DFT results

Task: estimate the r²SCAN with HSE06 band edges result for the point defect Mn$_\text{Sc}$ in orthorhombic SrSc$_2$S$_4$ (Pnma) (4c site (0.08, 0.25, 0.9)).
Answer: zero-phonon line (ZPL) for electron capture at q = 0 1.27 eV, E$_{rel}$ (e⁻ capture at q = 0) 0.56 eV, mean phonon energy ħω for electron capture at q = 0 34 meV, Huang–Rhys factor (lower bound) for electron capture in the 0 charge state 16.5, configuration-coordinate crossing-point barrier for electron capture by the 0 charge state 0.23 eV and PL band maximum ħω_max for radiative capture of a CBM electron in charge state 0 0.71 eV

Task: estimate the r²SCAN with HSE06 band edges result for the point defect V$_\text{O}$ in ordered inverse spinel Mg$_2$TiO$_4$ (Wyckoff position 8d at (0.03, 0.26, 0.75)) (remark: further charges may be stable).
Answer: E(+2/+1) - E$_{VBM}$ 3.70 eV, E$_{CBM}$ - E(+2/+1) 1.53 eV, E(+1/0) - E$_{VBM}$ 4.06 eV and E$_{CBM}$ - E(+1/0) 1.17 eV

Task: estimate the r²SCAN+rVV10 result for orthorhombic BaGa$_2$Se$_4$(010) surface (Cccm) (top layer a half-occupied layer of Ba, then Se).
Answer: E$_{surf}$ 0.53 J/m2

Q: What does r2SCAN give for a neutral Ca vacancy in scheelite-type CaMoO4 (I41/a) (Ca-rich)?
A: The formation energy is 11.33 eV.

Task: estimate the r2SCAN result for the (100) surface of EuAl2Ge (Pnma) (ending in Al over Al and, on the other side, ending in EuAl over Ge).
Answer: avg. surface energy γ$_s$ 1.10 J/m2 and isotropic part of the mean tensile surface stress 1.0 N/m

Task: estimate the r2SCAN result for the (111) surface of UTcC2 (Pnma) (ending in C (out of UC) over U, Tc, C, Tc, U (out of UC) and 4 C).
Answer: on-site magnetic moment μ of the outermost U atoms 1.11 Bohr magnetons

Task: estimate the r²SCAN+rVV10 result for Cd3GeCl8 (R-3m).
Answer: average volume per atom 24.9 Å³/atom

Task: estimate the HSE06 result for the (10-11) surface of AgCSO3F3 (R-3) (ending in F over AgO, from the bulk band edges).
Answer: ionisation energy 7.61 eV

Q: What does r2SCAN give for trigonal SrZn$_2$N$_2$(10$\bar{1}$0) surface (P$\bar{3}$m1) (top layer a half-occupied layer of Sr, then ZnN) (remark: The ionisation energy lies outside the usual range, so it may be wrong)?
A: The E$_{surf}$ is 0.95 J/m2.

In experiments on PbSe (Fm-3m), the electron affinity is 4.2 eV.
Task: estimate the r²SCAN+rVV10 result for the (210) surface of rock-salt PbSe (Fm-3m) (ending in half a plane of PbSe over PbSe, from the bulk band edges).
Answer: E$_{vac}$ − E$_{CBM}$ 3.94 eV

Task: estimate the HSE06 result for the point defect Ga$_\text{Be}$ in tetragonal BeO (P4$_2$/mnm).
Answer: E(+1/-1) - E$_{VBM}$ 6.57 eV, E$_{CBM}$ - E(+1/-1) 2.57 eV, E(-1/-3) - E$_{VBM}$ 8.26 eV and E$_{CBM}$ - E(-1/-3) 0.88 eV

Task: estimate the HSE06 result for orthorhombic BaLaCuS$_3$(100) surface (Pnma) (top layer a half-occupied layer of Cu, then S, Ba, S, S, La, La, S, S, Ba, S and 2 Cu, from the bulk band edges).
Answer: ionisation energy 4.85 eV

Q: What does r2SCAN give for the N$_\text{O}$–F$_\text{O}$ pair in sinoite (Si$_2$N$_2$O)?
A: The association energy (energy cost of separating the pair) for (F$_\text{O}$-N$_\text{O}$)$^{+1}$ formed from F$_\text{O}^{+1}$ + N$_\text{O}^{0}$ is 0.02 eV and the association energy (energy cost of separating the pair) for (F$_\text{O}$-N$_\text{O}$)$^{0}$ formed from F$_\text{O}^{+1}$ + N$_\text{O}^{-1}$ is 0.68 eV.

Task: estimate the HSE06 result for the Ga$_\text{Si}$–Al$_\text{Si}$ pair in α-quartz SiO$_2$ (P3$_2$21) (remark: the host may rearrange around Al_Si–Ga_Si(+1)).
Answer: total magnetisation (charge state +1) 1 Bohr magnetons

Task: estimate the r2SCAN result for a neutral Mg vacancy in Ag2MgInF7 (Imma) (Mg-rich).
Answer: E$_f$ (unrelaxed) 12.54 eV

Q: What does r2SCAN give for the La$_\text{Zr}$–Hf$_\text{Zr}$ pair in monoclinic ZrO$_2$ (P2$_1$/c) (remark: the host may rearrange around Hf_Zr–La_Zr(+1); the host may rearrange around La_Zr(+1))?
A: The association energy (energy cost of separating the pair) for (Hf$_\text{Zr}$-La$_\text{Zr}$)$^{+1}$ formed from Hf$_\text{Zr}^{0}$ + La$_\text{Zr}^{+1}$ is 0.03 eV.

Task: estimate the r²SCAN+rVV10 with HSE06 band edges result for the point defect V$_\text{C}$ in triclinic C$_6$H$_3$N$_2$SBr (P$\bar{1}$) (2i site at (0.19, 0.26, 0.09), in equilibrium with the host's decomposition products) (remark: further charges may be stable).
Answer: defect formation energy at mid-gap 0.45 eV

Q: What does HSE06 give for the (101) surface of Sr3Sc2O6 (I4/mmm) (ending in ScO over O, from the bulk band edges)?
A: The ionisation energy is 5.10 eV.

Task: estimate the r2SCAN result for Al on Ga's site next to Mg on Ga's site in beta-Ga2O3 (C2/m).
Answer: E(+1/0) - E$_{VBM}$ -0.10 eV and E(0/-1) - E$_{VBM}$ 0.26 eV

Q: What does r²SCAN+U give for monoclinic Sr$_2$Mn$_2$SnO$_8$(31$\bar{1}$) surface (C2/m) (top layer 2 O, then Mn)?
A: The occupied surface-state energy referenced to the valence band top is 0.38 eV and the directionally averaged tensile surface stress is 0.7 N/m.

Q: What does r2SCAN give for orthorhombic SrPdO$_3$(010) surface (C222$_1$) (top layer a half-occupied layer of Sr$_2$O$_2$, then 2 O)?
A: The calculated surface bandgap E$_g$ is 0.72 eV.

Q: What does r²SCAN with HSE06 band edges give for the point defect Si$_\text{Al}$ in monoclinic CuAlTeSe (Cc) (in the growth limit that most favours this defect)?
A: The E$_{form}$ at the VBM (q = +1) is 0.08 eV, the E$_{form}$ at the VBM (q = 0) is 1.51 eV, the E$_{form}$ at the VBM (q = -1) is 2.98 eV, the E$_{form}$ at the VBM (q = -2) is 5.48 eV and the E$_{form}$ at the VBM (q = -3) is 7.98 eV.

Task: estimate the DD-RSH-CAM result for the point defect Zr$_\text{Sc}$ in monoclinic BaSc$_2$Si$_3$O$_{10}$ (P2$_1$/m).
Answer: E(+1/0) - E$_{VBM}$ 6.86 eV, E$_{CBM}$ - E(+1/0) 1.91 eV, E(0/-1) - E$_{VBM}$ 7.76 eV and E$_{CBM}$ - E(0/-1) 1.01 eV

Task: estimate the r²SCAN with HSE06 band edges result for the point defect Si$_\text{Al}$ in orthorhombic CaAlO(BO$_3$) (Ccc2) (in the growth limit that most favours this defect).
Answer: defect formation energy at mid-gap -0.50 eV